Simulation summary

tungsten molybdenum telluride WMo3Te8 (space group P-6m2, no. 187), ε_[0001] = +2%, uniaxial / rev-vdW-DF2 / mean transverse strain: -0.124 %
211 MAX phase Zr2AlC, ε_[0001] = +0.5%, uniaxial / DFT-r2SCAN / mean transverse strain: -0.092 %
ZrMoC2 (space group R-3m), -1.2% uniaxial strain along [0001] / DFT-PBE / mean transverse strain: 0.301 %
lanthanum neodymium copper oxide LaNdCuO4 (space group I4mm, no. 107), ε_[110] = -1.6%, uniaxial / DFT-PBE / mean transverse strain: 0.450 %
paraelectric LiTaO3, ε_[0001] = +2%, uniaxial / DFT-PBEsol / mean transverse strain: -0.572 %
FePd2PtNi4 (space group P4mm), +1.5% uniaxial strain along [001] / DFT-PBE / mean transverse strain: -0.573 %
tungsten phosphide WP (space group P-6m2, no. 187), ε_[11-20] = -2%, uniaxial / DFT-PBE / mean transverse strain: 0.525 %
Hf3ZrO8 (space group I-42m), +1% uniaxial strain along [001] / DFT-PBEsol / mean transverse strain: -0.105 %
HfSiTe (space group P4/nmm, no. 129), ε_[110] = +3%, uniaxial / PBE+D3(BJ) / mean transverse strain: -1.951 %
yttrium copper cobalt phosphide YCuCoP2 (space group I-4m2, no. 119), ε_[001] = -1.5%, uniaxial / DFT-PBE / mean transverse strain: 0.480 %
lutetium tantalum oxide LuTaO4 (space group P2/c, no. 13), ε_[100] = -1.5%, uniaxial / DFT-PBE / mean transverse strain: 0.713 %
indium gallium sulfide InGaS2 (space group P-6m2, no. 187), ε_[0001] = -2.4%, uniaxial / PBE+D3(BJ) / mean transverse strain: 0.302 %
trigonal Te, ε_[11-20] = -0.75%, uniaxial / PBE+D3(BJ) / mean transverse strain: 0.208 %
B8 FeO (space group P63/mmc, no. 194), ε_[11-20] = +4.5%, uniaxial / DFT-PBE / mean transverse strain: -1.460 %
δ-MoN (space group P63mc, no. 186), ε_[0001] = -3%, uniaxial / DFT-PBEsol / mean transverse strain: 1.080 %
rhombohedral GeTe, ε_[11-20] = +1%, uniaxial / DFT-PBEsol / mean transverse strain: -0.284 %
WTaSe2Te2 (space group P-6m2, no. 187), ε_[1-100] = -0.8%, uniaxial / rev-vdW-DF2 / mean transverse strain: 0.172 %
magnesium cadmium sulfide MgCdS2 (space group P3m1, no. 156), ε_[1-100] = +0.5%, uniaxial / DFT-PBE / mean transverse strain: -0.172 %
In5Al2P2As5 (space group R3m, no. 160), ε_[0001] = +2%, uniaxial / DFT-PBEsol / mean transverse strain: -0.437 %
cadmium zinc sulfide CdZn5S6 (space group R3m, no. 160), ε_[0001] = -1%, uniaxial / DFT-PBEsol / mean transverse strain: 0.275 %
WTi3CN3 (space group P3m1, no. 156), ε_[11-20] = +0.5%, uniaxial / DFT-PBE / mean transverse strain: -0.094 %
platinum lead antimonide Pt6PbSb (space group P4/mmm, no. 123), ε_[110] = -0.75%, uniaxial / DFT-PBE / mean transverse strain: 0.303 %
InGaNAs (space group P3m1, no. 156), ε_[0001] = +1%, uniaxial / DFT-PBEsol / mean transverse strain: -0.212 %
Ge3N4 (space group P31c, no. 159), ε_[0001] = -1%, uniaxial / DFT-PBE / mean transverse strain: 0.236 %
hafnium titanium vanadium oxide HfTi2VO8 (space group Pm, no. 6), ε_[100] = +2.4%, uniaxial / DFT-r2SCAN / mean transverse strain: -0.826 %
Ti2Si3C5 (space group R3m, no. 160), ε_[1-100] = -0.8%, uniaxial / DFT-r2SCAN / mean transverse strain: 0.171 %
Fe (space group I4/mmm, no. 139), ε_[001] = -1.2%, uniaxial / DFT-PBE / mean transverse strain: 0.210 %
Ca2Si3C (space group R32, no. 155), ε_[1-100] = -1.2%, uniaxial / DFT-PBE / mean transverse strain: 0.391 %
lithium zirconium iridium boride Li3Zr2Ir3B (space group R3m, no. 160), ε_[0001] = -2.25%, uniaxial / DFT-PBEsol / mean transverse strain: 0.621 %
barium strontium hafnium oxide BaSrHf2O6 (space group P4/mmm, no. 123), ε_[001] = +1%, uniaxial / DFT-r2SCAN / mean transverse strain: -0.188 %
Ga3Al2PAs4 (space group R3m, no. 160), ε_[0001] = +1%, uniaxial / DFT-PBE / mean transverse strain: -0.176 %
barium zirconium titanium oxide Ba2ZrTiO6 (space group P4/mmm, no. 123), ε_[001] = -0.5%, uniaxial / DFT-PBEsol / mean transverse strain: 0.115 %